Calculated properties

Q: What does r²SCAN+U+rVV10 give for Tl3FeCl5 (I422)?
A: The net magnetization is 0.00 Bohr magnetons per atom.

Q: What does DFT (r2SCAN) give for triclinic AgSO4·H2O (P-1)?
A: The net magnetization is 0.00 Bohr magnetons per atom.

Task: estimate the DFT (r2SCAN) result for Sr2Fe2OS2F2 (I4/mmm).
Answer: net magnetization 0.00 Bohr magnetons per atom

Q: What does r²SCAN+U give for tetragonal MnCrAsO6 (P42nm)?
A: The net magnetization is 0.00 Bohr magnetons per atom.

Q: What does DFT (r2SCAN) give for Cu2Mg(PO4)2 (P1)?
A: The net magnetization is 0.00 Bohr magnetons per atom.

Task: estimate the DFT (r2SCAN) result for hexagonal CaCoOS (P63mc).
Answer: net magnetization 0.00 Bohr magnetons per atom

Task: estimate the r²SCAN+U result for orthorhombic ZnMnGeO4 (Pnma).
Answer: net magnetization 0.00 Bohr magnetons per atom

Q: What does r²SCAN+U give for BaCoTeO5 (C2/c)?
A: The net magnetization is 0.00 Bohr magnetons per atom.

Task: estimate the DFT (r2SCAN) result for GdScS3 (Pnma).
Answer: net magnetization 0.00 Bohr magnetons per atom

Q: What does DFT (r2SCAN) give for tetragonal CuCdF4 (I4/mcm)?
A: The net magnetization is 0.00 Bohr magnetons per atom.

Q: What does r²SCAN+U give for trigonal Mg2NiO3 (P-3m1)?
A: The net magnetization is 0.33 Bohr magnetons per atom.

Q: What does DFT (r2SCAN) give for monoclinic CuAlO(AsO4) (P21/c)?
A: The net magnetization is 0.00 Bohr magnetons per atom.